DFT results

Experimentally, bulk Al3 Mn1 (phase not stated) has a band gap of 0 eV (metallic, no gap). According to DFT-HSE06, a (100)-oriented surface of Al3 Mn1 (No. 136) (15.5 Å film) has a calculated energy gap of 0.00 eV.
According to vdW-DF2, Te2 Ti3 (No. 139) has a calculated energy gap of 0.00 eV.
According to DFT (LDA), H4 K1 Mg1 Rb1 (No. 107) has a calculated energy gap of 2.96 eV.
At the DFT-HSE06 level, a (100)-oriented surface of Ge2 Ni1 Y1 Zn1 (No. 119) (6.0 Å film) shows a calculated energy gap of 0.00 eV.
At the r²SCAN+SOC level, a (010)-oriented surface of Cu5 Rh1 (No. 12) (7.3 Å film) shows a calculated energy gap of 0.00 eV.
According to r²SCAN+rVV10, Mg1 Ru6 V5 (No. 71) has a calculated energy gap of 0.00 eV.
At the PBEsol+DMFT level, a thin (100)-oriented layer of Ag1 Pd2 Ti2 (about 15 Å thick (on the ordered crystal's own axes)) shows a calculated energy gap of 0.00 eV.
According to DFT (LDA), a (110)-oriented surface of Cr1 Nb1 (No. 221) (4.3 Å film) has a calculated energy gap of 0.00 eV.
According to DFT-HSE06, a (110) film of Pd2AuZn (about 9 Å thick, with Cu for the outermost Au) has a calculated energy gap of 0.00 eV.
At the DFT-HSE06 level, a (11$\bar{2}$0)-oriented surface of H6 Ir1 Li1 Rb2 (No. 164) (11.8 Å film) shows a calculated energy gap of 3.38 eV.
At the HSE12s level, ScZrTi2P2 (I4mm) shows a calculated energy gap of 0.00 eV.
According to DFT-PBEsol, the (110) surface of NiCu4Al5 (P4/mmm) (8.3 Å film) has a calculated energy gap of 0.00 eV.